{"compound": "RuCa2Si2", "space_group": "C2/m", "system": "Ge substituting for Si (Ge(Si)) (3-fold site), 1 in every 12 substituted", "method": "WC", "remark": "doubtful: it includes the strain energy of another functional's geometry", "energy of substitution [eV]": 0.22}
{"compound": "Sn5InAg3Au3Pd3", "space_group": "R3", "method": "HISS", "atomic volume [A^3/atom]": 20.4}
{"compound": "HgSnS2", "space_group": "P3m1", "system": "Br substituting for S (Br(S)) (site 1 of 2), 1 in every 18 substituted", "method": "DFT-PBEsol", "energy of substitution [eV]": 0.00}
{"compound": "YB4", "space_group": "P4/mbm", "system": "Br substituting for B (Br(B)) (site 2 of 3), 1 in every 32 substituted", "method": "DFT-r2SCAN", "energy of substitution [eV]": 6.70}
{"compound": "ordered Hf0.75Ti0.25Al2", "space_group": "R3m", "method": "r2SCAN+SOC", "density of states within about 0.4 eV of the Fermi energy [states/eV per atom]": 0.353}
{"compound": "TcSr2O4", "space_group": "I4/mmm", "system": "(001) face, t_film = 12.8 Å", "method": "DFT-r2SCAN", "theoretical bandgap [eV]": 0.00}
{"compound": "In3Ag7", "space_group": "C2/m", "system": "(100) face, t_film = 7.3 Å", "method": "DFT-PBEsol", "density of states within about 0.2 eV of the Fermi energy [states/eV per atom]": 0.472}
{"compound": "AgScSe2", "space_group": "P-3m1", "system": "(10-10) face, t_film = 6.7 Å", "method": "LAK", "CBM depth below vacuum [eV]": 3.98}
{"compound": "Y2AlGaO6", "space_group": "P21/c", "method": "HLE16", "theoretical bandgap [eV]": 5.68}
{"compound": "K6CuSi2O8", "space_group": "P-1", "system": "F substituting for O (site 4 of 4), 1 in 16", "method": "DFT-HSE06", "theoretical widest gap in the density of states around E_F [eV]": 2.965, "theoretical occupied-unoccupied gap [eV]": 2.965, "net μ_spin per cell [μ_B]": 1, "maximum site-projected spin moment [μ_B]": 0.683}
{"compound": "Ni3Co3Fe4", "space_group": "Pm", "method": "DFT-r2SCAN", "a-axis lattice constant [Å]": 2.464, "cell length b [Å]": 4.138, "c lattice constant [Å]": 11.03}
{"compound": "BaCaB4F16", "space_group": "C2/m", "method": "DFT-r2SCAN", "average electron effective mass [mₑ]": 1.39}